- beta-BiI, [100] axis strained uniaxially by +2%: PET-OMat-S+D3(BJ) (machine-learned potential) strain-induced change in total energy 0.632 meV per atom, σ_uniaxial (tensile > 0) 0.248 GPa
- CdGeI6, two-dimensional crystal: r²SCAN+SOC ionization potential (IP) 6.04 eV
- rutile TiO2: rev-vdW-DF2 (remark: doubtful) electron effective mass 0.85 m₀; vs experiment: TiO2 (anatase, I41/amd): electron mass = 1 m_e (single crystal)
- CsCl-type HgLa [Pm-3m]: r²SCAN density of states N(E) averaged over approximately EF ± 0.2 eV 1.362 states/eV per atom, avg. Fermi velocity vF 3.237 10⁵ m/s
- orthorhombic intermetallic WMo [Cmmm], under biaxial strain of +0.75% in the (010) plane: LAK density of states N(E) averaged over approximately EF ± 0.2 eV 0.442 states/eV per atom, avg. Fermi velocity vF 7.944 10⁵ m/s, average in-plane stress (σxx + σyy)/2 (tensile > 0) 3.440 GPa
- orthorhombic LiCuBr2 (lithium copper bromide) [Pmn21], lattice parameters set to LiCuCl2 values: PBEsol (remark: without LO-TO splitting) highest phonon wavenumber at q = 0 (without LO–TO splitting) 333 cm⁻¹
- trigonal GaAlN2 (gallium aluminum nitride) [P3m1]: HSE06@PBE calculated E_gap 3.85 eV
- rhombohedral Zr4HfC2N3 [R3m], at p = 8 GPa: PBEsol unit-cell edge length a 3.217 Å, c-axis length 39.34 Å, mass density 8.609 g/cc, average nearest-neighbor distance ⟨dNN⟩ 2.260 Å